Computed values

| compound | space group | functional | remark | result |
|---|---|---|---|---|
| Bi$_2$Sn$_3$Te$_2$S$_4$ | R$\bar{3}$m | r2SCAN + SOC | The undoped crystal's own electrons and holes change the coefficient by 10 μV/K or more up to 10¹⁹ per cm³ at 300 K, up to 10²⁰ at 600 K and up to 10²⁰ at 900 K, and the second set's often at heavier doping and lower temperature too. Those values hang on the gap, and on giving electrons and holes the same relaxation time. r2SCAN usually makes a gap too narrow. HSE06 gives these bands a gap of 0.12 eV | intrinsic electrical conductivity in the a direction divided by the relaxation time at 300 K 0.87 ×10¹⁸ per Ω m s; intrinsic electrical conductivity in the a direction divided by the relaxation time at 600 K 3.4 ×10¹⁸ per Ω m s; intrinsic electrical conductivity in the a direction divided by the relaxation time at 900 K 6.8 ×10¹⁸ per Ω m s |
| CaAg2GeSe4 | I222 | r2SCAN + SOC | The undoped crystal's own electrons and holes change the coefficient by 10 μV/K or more up to 10¹⁸ per cm³ at 300 K, up to 10¹⁹ at 600 K and up to 10¹⁹ at 900 K, and the second set's often at heavier doping and lower temperature too. Those values hang on the gap, and on giving electrons and holes the same relaxation time. r2SCAN usually makes a gap too narrow. HSE06 gives these bands a gap of 0.63 eV | intrinsic electrical conductivity in the a direction divided by the relaxation time at 300 K 0.034 ×10¹⁸ per Ω m s; intrinsic electrical conductivity in the a direction divided by the relaxation time at 600 K 0.63 ×10¹⁸ per Ω m s; intrinsic electrical conductivity in the a direction divided by the relaxation time at 900 K 2.1 ×10¹⁸ per Ω m s; b-axis electrical conductivity per relaxation time σ/τ of the undoped material at 300 K 0.016 ×10¹⁸ per Ω m s; b-axis electrical conductivity per relaxation time σ/τ of the undoped material at 600 K 0.29 ×10¹⁸ per Ω m s; b-axis electrical conductivity per relaxation time σ/τ of the undoped material at 900 K 0.93 ×10¹⁸ per Ω m s |
| Ba4ZrN4 | P-1 | r2SCAN + SOC | The undoped crystal's own electrons and holes change the coefficient by 10 μV/K or more up to 10¹⁸ per cm³ at 900 K, and the second set's often at heavier doping and lower temperature too. Those values hang on the gap, and on giving electrons and holes the same relaxation time. r2SCAN usually makes a gap too narrow. HSE06 gives these bands a gap of 1.84 eV | ratio of electrical conductivity to relaxation time along the highest-conductivity axis at 600 K without doping 2.6e-05 ×10¹⁸ per Ω m s; ratio of electrical conductivity to relaxation time along the highest-conductivity axis at 900 K without doping 0.0031 ×10¹⁸ per Ω m s; electrical conductivity divided by relaxation time (undoped, second-best conducting axis, 600 K) 2.4e-05 ×10¹⁸ per Ω m s; electrical conductivity divided by relaxation time (undoped, second-best conducting axis, 900 K) 0.0030 ×10¹⁸ per Ω m s; σ$_3$/τ (undoped, 600 K) 1.3e-05 ×10¹⁸ per Ω m s; σ$_3$/τ (undoped, 900 K) 0.0014 ×10¹⁸ per Ω m s |
| LaSe2 | P21/c | HSE06 + SOC | - | intrinsic σ/τ at 600 K 0.015 ×10¹⁸ per Ω m s; intrinsic σ/τ at 900 K 0.21 ×10¹⁸ per Ω m s |
| zinc-blende CdTe | F-43m | HSE06 + SOC | - | intrinsic σ/τ at 900 K 0.0016 ×10¹⁸ per Ω m s |
| CoSc$_7$Br$_{12}$ | R$\bar{3}$ | HSE06 + SOC | The electrons are so heavy that they may hop rather than move in bands, which the calculation assumes | intrinsic σ/τ at 300 K 3.4e-05 ×10¹⁸ per Ω m s; intrinsic σ/τ at 600 K 0.025 ×10¹⁸ per Ω m s; intrinsic σ/τ at 900 K 0.22 ×10¹⁸ per Ω m s |
| AgCuCdSiSe$_4$ | I$\bar{4}$ | r2SCAN + SOC | The undoped crystal's own electrons and holes change the coefficient by 10 μV/K or more up to 10¹⁸ per cm³ at 600 K and up to 10¹⁹ at 900 K, and the second set's often at heavier doping and lower temperature too. Those values, of which some even have their sign reversed, hang on the gap, and on giving electrons and holes the same relaxation time. r2SCAN usually makes a gap too narrow. HSE06 gives these bands a gap of 1.32 eV | intrinsic electrical conductivity in the a direction divided by the relaxation time at 600 K 0.011 ×10¹⁸ per Ω m s; intrinsic electrical conductivity in the a direction divided by the relaxation time at 900 K 0.18 ×10¹⁸ per Ω m s; intrinsic c-axis conductivity per unit relaxation time (σ$_c$/τ) at T = 600 K 0.0098 ×10¹⁸ per Ω m s; intrinsic c-axis conductivity per unit relaxation time (σ$_c$/τ) at T = 900 K 0.15 ×10¹⁸ per Ω m s |
| In2TeSe2 | C2/m | r2SCAN + SOC | The undoped crystal's own electrons and holes change the coefficient by 10 μV/K or more up to 10¹⁸ per cm³ at 600 K and up to 10¹⁹ at 900 K, and the second set's often at heavier doping and lower temperature too. Those values, of which some even have their sign reversed, hang on the gap, and on giving electrons and holes the same relaxation time. r2SCAN usually makes a gap too narrow. HSE06 gives these bands a gap of 0.91 eV | ratio of electrical conductivity to relaxation time along the highest-conductivity axis at 600 K without doping 0.026 ×10¹⁸ per Ω m s; ratio of electrical conductivity to relaxation time along the highest-conductivity axis at 900 K without doping 0.39 ×10¹⁸ per Ω m s; electrical conductivity divided by relaxation time (undoped, second-best conducting axis, 600 K) 0.0064 ×10¹⁸ per Ω m s; electrical conductivity divided by relaxation time (undoped, second-best conducting axis, 900 K) 0.093 ×10¹⁸ per Ω m s; σ$_3$/τ (undoped, 600 K) 0.0060 ×10¹⁸ per Ω m s; σ$_3$/τ (undoped, 900 K) 0.088 ×10¹⁸ per Ω m s |